DFT results

We ran PBE0-D3(BJ)//ωB97X-D3(BJ) on IrCl⁺ formation from gas-phase IrFCl (e⁻ + IrFCl → IrCl⁺ + F + 2e⁻) (remark: not checked against measurements) and found that its thermodynamic threshold energy at 0 K is 13.56 eV. When the gas-phase dissociative electron attachment e⁻ + NbO(OMe) → Nb(OMe)⁻ + O is calculated with B2GP-PLYP-D3(BJ)//ωB97X-D3(BJ) (remark: not checked against measurements), the thermodynamic threshold energy at 0 K is 7.13 eV. When the NH2⁺ + Ta(NH2)3 + 2e⁻ fragmentation channel of gas-phase Ta(NH2)4 under electron impact is calculated with r2SCAN-D4//ωB97X-D3(BJ) (remark: not checked against measurements), the thermodynamic threshold energy at 0 K is 15.02 eV. We ran CCSD(T)//ωB97X-D3(BJ) on the gas-phase ion-pair formation e⁻ + GaMe2Cl → GaMeCl⁺ + CH3⁻ + e⁻ (remark: not checked against measurements) and found that its thermodynamic threshold energy at 0 K is 10.17 eV. When MgCl⁺ formation from gas-phase MgClBr (e⁻ + MgClBr → MgCl⁺ + Br + 2e⁻) is calculated with CCSD(T)//ωB97X-D3(BJ) (remark: not checked against measurements), the thermodynamic threshold energy at 0 K is 11.81 eV. We ran r2SCAN-D4//ωB97X-D3(BJ) on the electron-induced loss of a singly charged oxygen cation from gas-phase PtO2 leaving neutral PtO and 2 free electrons (remark: not checked against measurements) and found that its thermodynamic threshold energy at 0 K is 18.73 eV. We ran CCSD(T)//ωB97X-D3(BJ) on the gas-phase dissociative electron attachment e⁻ + AlH2(OEt) → AlH(OEt) + H⁻ (remark: not checked against measurements) and found that its thermodynamic threshold energy at 0 K is 2.88 eV. When the gas-phase ion-pair formation e⁻ + MoO(acac) → Mo(acac)⁺ + O⁻ + e⁻ (acac: acetylacetonato) is calculated with ωB97M-V//ωB97X-D3(BJ) (remark: not checked against measurements; a ground state's spin is unsure), the thermodynamic threshold energy at 0 K is 10.97 eV. When the gas-phase dissociative electron attachment e⁻ + OsMe → Os + CH3⁻ is calculated with ωB97M-V//ωB97X-D3(BJ) (remark: not checked against measurements), the thermodynamic threshold energy at 0 K is 2.37 eV. We ran B2GP-PLYP-D3(BJ)//ωB97X-D3(BJ) on the gas-phase dissociative ionization e⁻ + Si(NH2)(OMe) → Si(OMe)⁺ + NH2 + 2 e⁻ (remark: not checked against measurements) and found that its thermodynamic threshold energy at 0 K is 10.54 eV. When the gas-phase dissociative electron attachment e⁻ + BrNO → NO⁻ + Br is calculated with B2GP-PLYP-D3(BJ)//ωB97X-D3(BJ) (remark: not checked against measurements), the thermodynamic threshold energy at 0 K is 1.00 eV. We ran PBE0-D3(BJ)//ωB97X-D3(BJ) on the electron-impact fragmentation of SiClBrI2 gas into the cation SiClI2⁺ and the atomic anion Br⁻ (remark: not checked against measurements) and found that its thermodynamic threshold energy at 0 K is 7.82 eV.